DFT results

monoclinic Nb$_2$O$_8$W (P2$_1$/m, monoclinic), (001)-oriented surface by r²SCAN+rVV10 -> specific surface energy 0.78 J/m^2
tetragonal Mg$_4$Po$_3$Se (I$\bar{4}$2m, tetragonal), elements: metals by DFT-r2SCAN -> lowest E$_f$ (antisite pair) 4.54 eV
rhombohedral Ba$_3$CuKTe$_4$ (R3m, rhombohedral) by DFT-HSE06 -> calculated energy band gap 1.72 eV
monoclinic AuBr$_{29}$C$_{15}$Hf$_{30}$P (Cm, monoclinic), (001)-oriented surface by the study of adsorption in HSE06+D4 (starting from r²SCAN's structures) -> hydrogen adsorption energy E$_{ads}$ at the HSE06-D4 level -0.55 eV
orthorhombic GeSeTe (Pna2$_1$, orthorhombic) by r²SCAN+rVV10 -> ρ$_{calc}$ 5.12 g/cm3, formation energy with respect to competing phases 41 meV per atom, cohesion energy 3.22 eV atom⁻¹; vs expt.: GeSeTe (β): density 5.2 g/cm³ (after shock compression)
monoclinic K$_6$Nb$_5$O$_{28}$V$_5$ (Cm, monoclinic) by DFT-r2SCAN -> atomic volume 14.8 Å^3/atom
ZnMoPoO6 (P21212) by DFT-HSE06 -> calculated smallest valence-to-conduction band separation at the same k-point 4.55 eV, calculated SOC-corrected band gap 4.24 eV, ρ$_{calc}$ 6.32 g/cm3, formation energy with respect to competing phases 30 meV per atom
triclinic O$_5$VW (P$\bar{1}$, triclinic) by r²SCAN+U -> modulus of rigidity 56 GPa, tensile modulus 148 GPa
cubic NaO$_{12}$Pd$_7$ (Im$\bar{3}$, cubic) by DFT-r2SCAN -> ρ$_{calc}$ 7.39 g/cm3, formation energy with respect to competing phases 61 meV per atom, cohesion energy 3.76 eV atom⁻¹, DOS at E$_F$ 0.26 per eV per atom
SnCN2 (R-3m) by r²SCAN+rVV10 -> formation energy from the elements 0.22 eV atom⁻¹
hexagonal GeMgPt (P$\bar{6}$2m, hexagonal), (20$\bar{2}$1)-oriented surface by DFT-r2SCAN -> specific surface energy 1.09 J/m^2
RbIn4As3S2 (P-4m2) by r²SCAN+rVV10 -> formation energy from the elements -0.64 eV atom⁻¹
rhombohedral Hf$_4$Mg$_3$O$_{12}$Sr (R3, rhombohedral), neutral O vacancy defect by DFT-r2SCAN -> total magnetic moment difference (cell with one vacancy minus perfect cell) 0.00 μ_B
tetragonal Ni$_6$PdSi (P4/mmm, tetragonal), (100)-oriented surface by DFT-r2SCAN -> specific surface energy 2.22 J/m^2
ilmenite nickel titanium oxide by DFT-r2SCAN -> ρ$_{calc}$ 5.13 g/cm3, formation energy with respect to competing phases -7 meV per atom, cohesion energy 6.05 eV atom⁻¹; vs expt.: density 5.08 g/cm³
monoclinic Ba$_4$CsCuNb$_4$O$_{20}$Ta$_2$ (Pm, monoclinic) by DFT-r2SCAN -> modulus of rigidity 39 GPa, tensile modulus 100 GPa
rhombohedral HfN$_2$Zr (R$\bar{3}$m, rhombohedral) by DFT-r2SCAN -> total magnetic moment per atom 0.00 μB per atom
monoclinic Hf$_5$N$_9$Rb$_2$Ta (Cm, monoclinic) by DFT-r2SCAN -> formation energy from the elements -1.57 eV atom⁻¹
orthorhombic magnesium tin nitride by DFT-HSE06 -> total magnetic moment per atom 0.00 μB per atom
orthorhombic O$_8$Sn$_3$Zr (Pmmm, orthorhombic) by DFT-r2SCAN -> formation energy from the elements -2.32 eV atom⁻¹
hexagonal AcAl$_9$Co$_2$ (P6/mmm, hexagonal), (11$\bar{2}$0)-oriented surface, nonmagnetic calculation by DFT-r2SCAN -> work function φ 4.11 eV
monoclinic O$_6$ScTaYb$_2$ (P2$_1$/c, monoclinic) by a fit to the RPA's screening (on r²SCAN's bands) -> inverse range of the dielectric screening 1.39 Å⁻¹
trigonal SSb$_3$Te$_2$ (P$\bar{3}$m1, trigonal) by r²SCAN+rVV10 -> atomic volume 30.3 Å^3/atom
Sr3Ta2O8 (C2/c), (110) surface by DFT-r2SCAN -> specific surface energy 0.61 J/m^2
delta-MoN (P63mc), (10-10) surface, slab: large by DFT-r2SCAN -> r²SCAN adsorption energy of H$_2$O -0.95 eV
tetragonal C$_2$TeY$_2$ (I4$_1$/amd, tetragonal) by r²SCAN+rVV10 -> bulk modulus K 84 GPa
orthorhombic tricopper silicide (Pmmn, orthorhombic), slab: large by DFT-r2SCAN -> E$_{ads}$(H) from r2SCAN -0.32 eV
monoclinic BaPbSe$_2$ (C2/c, monoclinic), (110)-oriented surface by DFT-r2SCAN -> specific surface energy 0.32 J/m^2
hexagonal B$_{16}$WZr$_7$ (P6/mmm, hexagonal) by DFT (LDA) -> total magnetic moment per atom 0.00 μB per atom
Tl2Cd5Te8 (I-4m2) by r²SCAN+rVV10 -> ρ$_{calc}$ 6.24 g/cm3, formation energy with respect to competing phases 45 meV per atom, cohesion energy 2.47 eV atom⁻¹
triclinic Ba$_{23}$CuO$_{30}$Sr$_6$ (P1, triclinic) by PBE0 -> calculated energy band gap 3.30 eV
rhombohedral BiPt$_6$Ti (R$\bar{3}$m, rhombohedral), nonmagnetic calculation by DFT-r2SCAN -> ρ$_{calc}$ 17.10 g/cm3, cohesion energy 5.58 eV atom⁻¹, DOS at E$_F$ 0.657 per eV per atom